Computed values

formula	symmetry	functional	remark	hole mass (harmonic mean over directions) [m_e]
CsInS2	I-4m2	LMBJ	doubtful	1.727
Mg2Cd3SSe4	Imm2	r2SCAN meta-GGA	-	0.672
tetragonal BeMg₄Se₅	I4̄	MGGAC	-	0.611
tetragonal Na₂SrSiO₄	I4̄2m	r2SCAN meta-GGA	-	3.860
monoclinic Cu₂CoSiS₄	Pc	HSE12s	not the ground state; doubtful	0.730
tetragonal Ca₂LaNbO₆	I4/m	r2SCAN meta-GGA	doubtful	1.619
cubic RbCaIrH₆	F4̄3m	HSE06 hybrid DFT	doubtful	7.856
monoclinic HgZn₂Se₃	C2	r2SCAN meta-GGA	-	0.465
Na2LiSb	F-43m	r2SCAN meta-GGA	-	0.303
orthorhombic Li₃NbSe₂Te₂	Cmm2	r2SCAN meta-GGA	doubtful	1.235
rhombohedral SrCd₂TeO₆	R3̄	DFT (PBEsol)	doubtful	2.989
tetragonal BaCaSbF	P4/nmm	BEEF-vdW	doubtful	1.033